Computed values

When BF3 adsorbed on the clean Si-Co-Si-terminated CoSi2(111) surface (coverage 0.91 per nm², reacted: split into BF2 (on Co) and F (on Si), 1 B-F bond opened) is calculated with vdW-DF2 (remark: not checked against measurements; other products may be lower), the reactive adsorption energy from the gas (negative if exothermic) is 0.03 eV.
When HBr adsorbed on bare Si(100), with buckled dimers (p(2×2)) (coverage 0.85 per nm², reacted: split into Br (on Si) and H (on Si), 1 Br-H bond opened) is calculated with RPBE-D3//r²SCAN+rVV10 (remark: the same calculation in r2SCAN+rVV10 missed its lab check), the reactive adsorption energy from the gas (negative if exothermic) is -2.62 eV.
We ran RPBE-D3//r²SCAN+rVV10 on MeCHO adsorbed on α-cristobalite SiO2(101) with 2.4 OSiMe3 and 2.4 OH per nm² (coverage 0.61 per nm², reacted: C3H7O (with CH3 from the surface, on Si)) (remark: not checked against measurements; one of several forms of this termination; other products may be lower) and found that its reactive adsorption energy from the gas (negative if exothermic) is -1.59 eV.
When AlMe3 adsorbed on fluorinated wurtzite ZnO(0001), with 5.6 bridging F per nm² (coverage 0.92 per nm², reacted: split into AlC2H6 (on F and Zn) and CH3 (on Zn), 1 Al-C bond opened) is calculated with r²SCAN+rVV10 (remark: not checked against measurements; the slab has an unscreened polarization field; counts from the monomer, though the vapour can be largely dimers; other products may be lower), the reactive adsorption energy from the gas (negative if exothermic) is -3.16 eV.
We ran rev-vdW-DF2 on XeF2 adsorbed on bare W(110) (coverage 0.88 per nm², reacted: split into Xe (on W) and 2 × F (on W), 2 Xe-F bonds opened) (remark: the same calculation in r2SCAN+rVV10 missed its lab check) and found that its reactive adsorption energy from the gas (negative if exothermic) is -6.49 eV.
When the Cl2 adsorption complex on fully NH-terminated TiN(111), the NH sitting in the following N layer positions (coverage 1.08 per nm², reacted: split into 2 × Cl (on Ti), 1 Cl-Cl bond opened) is calculated with r²SCAN+rVV10 (remark: not checked against measurements; an idealized termination), the reactive adsorption energy from the gas (negative if exothermic) is -3.44 eV.
We ran rev-vdW-DF2 on TiBr4 on clean RuAl(110) (coverage 1.00 per nm², reacted: split into TiBr3 (on Al and Ru) and Br (on Ru), 1 Br-Ti bond opened) (remark: the same calculation in r2SCAN+rVV10 missed its lab check; other products may be lower) and found that its reactive adsorption energy from the gas (negative if exothermic) is -3.64 eV.
We ran rev-vdW-DF2//r²SCAN+rVV10 on GaMe3 adsorbed on bare bixbyite In2O3(111) (coverage 0.56 per nm², reacted: split into GaC2H6 (on O) and CH3 (on O), 1 Ga-C bond opened) (remark: not checked against measurements; electrons probably enter the slab's conduction band, so it's sensitive to the cell and method; other products may be lower) and found that its reactive adsorption energy from the gas (negative if exothermic) is -2.43 eV.
When SiH3(NiPr2)/Ir(111), clean surface (coverage 0.98 per nm², reacted: split into SiC6H14N (on Ir) and 3 × H (on Ir), 3 Si-H bonds opened) is calculated with r²SCAN+rVV10 (remark: this method missed its lab check; other products may be lower), the reactive adsorption energy from the gas (negative if exothermic) is -4.51 eV.
When InMe3 adsorbed on fluorinated anatase TiO2(101), with 5.2 terminal F and 5.2 bridging F per nm² (coverage 0.86 per nm², reacted: split into InCH3 (on F and O) and C2H6 (unbound), 2 In-C bonds opened and 1 C-C bond formed) is calculated with rev-vdW-DF2//r²SCAN+rVV10 (remark: not checked against measurements; electrons probably enter the slab's conduction band, so it's sensitive to the cell and method; other products may be lower), the reactive adsorption energy from the gas (negative if exothermic) is -2.47 eV.
We ran RPBE-D3//r²SCAN+rVV10 on BuSH adsorbed on hydroxylated monoclinic ZrO2(-111), with 4.5 bridging OH per nm² (coverage 0.75 per nm², reacted: split into C4H9S (on Zr) and H (on O), 1 S-H bond opened) (remark: not checked against measurements; other products may be lower) and found that its reactive adsorption energy from the gas (negative if exothermic) is -1.15 eV.
When TiCl4 adsorbed on bare Mo(110) (coverage 0.89 per nm², reacted: split into TiCl2 (on Mo) and 2 × Cl (on Mo), 2 Ti-Cl bonds opened) is calculated with r²SCAN+rVV10 (remark: this method missed its lab check; other products may be lower), the reactive adsorption energy from the gas (negative if exothermic) is -4.16 eV.
When Ta(NMe2)5 adsorbed on β-Si3N4(0001) with 6.0 OH and 6.0 NH per nm² (coverage 0.67 per nm², reacted: TaC10H31N5 (with H from the surface, unbound)) is calculated with RPBE-D3//r²SCAN+rVV10 (remark: not checked against measurements; the surface is metastable, as it has a lower form; other products may be lower), the reactive adsorption energy from the gas (negative if exothermic) is -1.36 eV.
When MoF6 on bare θ-TaN(0001) with an Ta outermost layer (coverage 1.12 per nm², reacted: split into MoF4 (on Ta) and 2 × F (on Ta), 2 Mo-F bonds opened) is calculated with rev-vdW-DF2 (remark: the same calculation in r2SCAN+rVV10 missed its lab check; the surface is metastable, as it has a lower form; other products may be lower), the reactive adsorption energy from the gas (negative if exothermic) is -6.41 eV.
When HCl adsorbed on bare Cu(100) (coverage 0.99 per nm², reacted: split into Cl (on Cu) and H (on Cu), 1 Cl-H bond opened) is calculated with r²SCAN+rVV10 (remark: this method missed its lab check; other products may be lower), the reactive adsorption energy from the gas (negative if exothermic) is -1.88 eV.
When Br2 adsorbed on Ru(0001) bearing a monolayer H overlayer in fcc hollows (coverage 0.99 per nm², reacted: split into 2 × Br (on Ru), 1 Br-Br bond opened) is calculated with rev-vdW-DF2 (remark: not checked against measurements; other products may be lower), the reactive adsorption energy from the gas (negative if exothermic) is -1.66 eV.
When SF4 adsorbed on hydroxylated m-HfO2(-111), 2.3 terminal + 2.3 bridging OH nm⁻² (coverage 0.76 per nm², reacted: split into SF3 (on O) and F (on Hf), 1 S-F bond opened) is calculated with ωB97M-V//r²SCAN+rVV10 (remark: not checked against measurements; other products may be lower), the reactive adsorption energy from the gas (negative if exothermic) is -1.57 eV.
We ran r²SCAN+rVV10 on N2O adsorbate on a clean TiSi2(001) substrate (C54 phase) (coverage 0.64 per nm², reacted: split into N2 (on Ti) and O (on Si and Ti), 1 N-O bond opened) (remark: not checked against measurements; the thin slab distorts; the surface is metastable, as it has a lower form; other products may be lower) and found that its reactive adsorption energy from the gas (negative if exothermic) is -5.30 eV.
We ran r²SCAN+rVV10 on AlMe2(OiPr) adsorbed on Ge(100)-(2×1), with one H on each dimer atom (coverage 0.78 per nm², reacted: its O on 1 Ge, its Al on 1 Ge, inserted into a surface bond, and in the surface 1 Ge-Ge bond opened) (remark: not checked against measurements; counts from the monomer, though the vapour can be largely dimers; other products may be lower) and found that its reactive adsorption energy from the gas (negative if exothermic) is -0.72 eV.
When AsH3/Co(0001), clean surface (coverage 1.19 per nm², reacted: split into As (on Co) and 3 × H (on Co), 3 As-H bonds opened) is calculated with r²SCAN+rVV10 (remark: this method missed its lab check; other products may be lower), the reactive adsorption energy from the gas (negative if exothermic) is -3.52 eV.
When AlMe2(OiPr) adsorbed on bare NiSi(010), in the setting Pnma, whose b is the shortest axis (coverage 0.44 per nm², reacted: split into AlC4H10O (on Ni and Si) and CH3 (on Si), 1 Al-C bond opened) is calculated with r²SCAN+rVV10 (remark: not checked against measurements; the thin slab distorts; counts from the monomer, though the vapour can be largely dimers; the surface is metastable, as it has a lower form; other products may be lower), the reactive adsorption energy from the gas (negative if exothermic) is -3.64 eV.
When Me2AlCl on bare Rh(111) (coverage 1.01 per nm², reacted: split into AlCH3Cl (on Rh) and CH3 (on Rh), 1 Al-C bond opened) is calculated with vdW-DF2 (remark: the same calculation in r2SCAN+rVV10 missed its lab check; counts from the monomer, though the vapour can be largely dimers; other products may be lower), the reactive adsorption energy from the gas (negative if exothermic) is -1.14 eV.
We ran ωB97M-V//r²SCAN+rVV10 on F2 adsorbed on Si0.5Ge0.5(100)-(2×1), with one Cl on each dimer atom (coverage 0.82 per nm², reacted: split into 2 × F (on Si), 1 F-F bond opened) (remark: not checked against measurements; one random arrangement of the alloy; other products may be lower) and found that its reactive adsorption energy from the gas (negative if exothermic) is -7.18 eV.
When Zr(NMe2)4 adsorbed on amorphous Al2O3 with 7.2 OH per nm² (coverage 0.45 per nm², reacted: ZrC8H25N4 (with H from the surface, on O)) is calculated with r²SCAN+rVV10 (remark: not checked against measurements; one small patch, and a learned potential made the glass; the surface is metastable, as it has a lower form; other products may be lower), the reactive adsorption energy from the gas (negative if exothermic) is -2.78 eV.
We ran r²SCAN+rVV10 in VASP on SiH4/Ni(111), clean surface (coverage 1.20 per nm², reacted: split into SiH3 (on Ni) and H (on Ni), 1 Si-H bond opened) (remark: this method missed its lab check) and found that its reactive adsorption energy from the gas (negative if exothermic) is -2.46 eV.
We ran r²SCAN+rVV10 on HBr adsorbed on bare AlN(10-10) (coverage 1.08 per nm², reacted: split into Br (on Al) and H (on N), 1 Br-H bond opened) (remark: not checked against measurements; other products may be lower) and found that its reactive adsorption energy from the gas (negative if exothermic) is -3.52 eV.
We ran rev-vdW-DF2//r²SCAN+rVV10 on HBr/β-Ga2O3(010) (clean surface) (coverage 0.73 per nm², reacted: split into Br (on Ga) and H (on O), 1 Br-H bond opened) (remark: not checked against measurements; the surface is metastable, as it has a lower form; other products may be lower) and found that its reactive adsorption energy from the gas (negative if exothermic) is -2.58 eV.
When O3 on clean GaN(10-10) (coverage 1.01 per nm², reacted: split into O2 (on Ga) and O (on N), 1 O-O bond opened) is calculated with HSE06-D3//r²SCAN+rVV10 (remark: not checked against measurements; other products may be lower), the reactive adsorption energy from the gas (negative if exothermic) is -3.17 eV.
We ran RPBE on HCl/Pd(111), clean surface (coverage 0.95 per nm², reacted: split into Cl (on Pd) and H (on Pd), 1 Cl-H bond opened) (remark: the same calculation in r2SCAN+rVV10 missed its lab check) and found that its reactive adsorption energy from the gas (negative if exothermic) is -0.85 eV.
We ran ωB97M-V//r²SCAN+rVV10 on atomic O adsorbed on 4H-SiC(0001), with one OH on each top Si atom (coverage 1.02 per nm², reacted: O2H (with OH from the surface, on Si)) (remark: not checked against measurements; an idealized termination; other products may be lower) and found that its reactive adsorption energy from the gas (negative if exothermic) is -1.37 eV.